{"compound": "Ti2Ta2NbVSi12", "space_group": "C2", "method": "RPBE", "remark": "doubtful: it includes the strain energy of another functional's geometry", "TiTaVSi6–TiTaNbSi6 mixing energy (P2 endmembers as reference) [meV atom⁻¹]": 1.290}